DFT results

La2Mo3O12 (C2/c), (010) surface, ending in 4 O over 2 O by r2SCAN meta-GGA => surface relaxation Δz of the outer O atoms (relative to the slab center, outward positive) -0.02 angstrom